| formula | space group | theory | formation energy [eV/atom] |
|---|---|---|---|
| V$_{10}$Ge$_{3}$Si$_{3}$ | #42 | DFT (r2SCAN) | -0.5 |
| TiMnRuGe | I-4m2 | DFT (r2SCAN) | -0.5 |
| intermetallic MnNi$_{14}$Zn | #38 | DFT (r2SCAN) | 0.0 |
| calcium yttrium nickel silicide (CaYNi$_{4}$Si$_{4}$) | #123 | DFT (r2SCAN) | -0.8 |
| intermetallic Cu$_{15}$ZnAl$_{4}$ | #123 | DFT (r2SCAN) | -0.2 |
| rubidium potassium silver arsenide (RbKAgAs) | #11 | r2SCAN+rVV10 | -0.5 |
| C$_{12}$H$_{14}$Cl$_{4}$N$_{2}$Pt | #2 | r2SCAN+rVV10 | -0.2 |
| CuCdPdO4 | Imma | r2SCAN+U | -0.9 |
| iron gallium nitride (Fe$_{6}$Ga$_{2}$N) | #123 | DFT (r2SCAN) | -0.1 |
| intermetallic CrMn$_{4}$Al$_{3}$ | #123 | DFT (r2SCAN) | -0.2 |
| Ba$_{2}$Cu$_{2}$SbO$_{6}$ | #12 | DFT (r2SCAN) | -1.8 |
| intermetallic LaCu$_{6}$Ga$_{6}$ | #71 | DFT (r2SCAN) | -0.3 |
| Ag$_{3}$I$_{2}$F | #63 | r2SCAN+rVV10 | -0.6 |
| intermetallic Ni$_{4}$PdPt$_{5}$ | #47 | DFT (r2SCAN) | -0.1 |
| intermetallic Sc$_{2}$ZrIr$_{3}$ | #123 | DFT (r2SCAN) | -1.0 |
| Sr2FePtO6 | C2/m | r2SCAN+U | -2.0 |
| barium strontium lanthanum telluride (Ba$_{4}$SrLa$_{3}$Te$_{8}$) | #166 | r2SCAN+rVV10 | -2.0 |
| Tl5CrSe4 | C2/m | r2SCAN+rVV10 | -0.5 |
| Ti4VS8 | C2/m | DFT (r2SCAN) | -1.6 |
| CsBa2Cr2H11 | I4/mmm | DFT (r2SCAN) | -0.4 |
| terbium copper tungsten oxide (TbCuW$_{2}$O$_{8}$) | #2 | DFT (r2SCAN) | -2.5 |
| CaCoNiP2 | I-4m2 | DFT (r2SCAN) | -0.9 |
| copper zinc tungsten oxide (CuZn$_{3}$W$_{4}$O$_{16}$) | #3 | DFT (r2SCAN) | -2.0 |
| radium gadolinium silver selenide (RaGdAgSe$_{3}$) | #63 | r2SCAN+rVV10 | -1.8 |